{"compound": "LaP (100) with a hexagonal C (0001) overlayer", "method": "r²SCAN+rVV10 with HSE06 band edges", "remark": "this method failed a lab check: a barrier's change between two metals on one substrate", "electron barrier [eV]": 0.00, "hole barrier [eV]": 0.07}